First-principles data

| crystal | symmetry | case | method | remark | result |
|---|---|---|---|---|---|
| ZrTiSi | No. 28 | 2 + 2 superlattice | PBEsol | - | density of states within about 0.4 eV of the Fermi level 0.813 states/eV per atom; shear modulus (Hill average) 52.80 GPa; Young's modulus (Hill average) 139.5 GPa; Poisson's ratio (Hill average) 0.321; longitudinal speed of sound in a polycrystal 6.114 km/s; transverse speed of sound in a polycrystal 3.138 km/s |
| Y3ZrIr2Rh2 | No. 99 | 2 + 2 superlattice | PBEsol | - | formation energy -0.80 eV/atom |
| YSiGe | No. 191 | 3 + 3 superlattice | r2SCAN+D3(BJ)+SOC | doubtful | density of states within about 0.4 eV of the Fermi level 0.505 states/eV per atom |
| Co2ZrSiGe | No. 67 | 2 + 2 superlattice | PBEsol | - | volume 13.7 Å³/atom |
| Y2Si3Ge3 | C2/m | 2 + 2 superlattice | r²SCAN | - | formation energy -0.41 eV/atom |
| Nb2B3 | Cmcm | - | LAK | - | density of states within about 0.4 eV of the Fermi level 0.271 states/eV per atom |
| ZrTiTe4 | No. 10 | - | r2SCAN+D3(BJ) | - | volume 28.8 Å³/atom |
| CaPtSi | No. 129 | - | PET-OMat-S (machine-learned potential) | - | volume 20.6 Å³/atom |
| Au3InSb2 | No. 139 | - | PBEsol | - | formation energy -0.09 eV/atom |
| ScCu4Sn | No. 216 | - | r²SCAN | - | lattice constant a 7.050 Å; density 7.920 g/cm³; mean distance to the nearest neighbour 2.629 Å; mean distance from Cu to its 6 nearest neighbours 2.493 Å |
| In2SeS | No. 31 | 2 + 2 superlattice | r2SCANh | - | median energy of the optical transitions 4.759 eV |
| Fe4Ti2SiGe | No. 129 | 2 + 2 superlattice | SCAN+rVV10 | doubtful: it includes the strain energy of another functional's geometry | formation energy -0.59 eV/atom |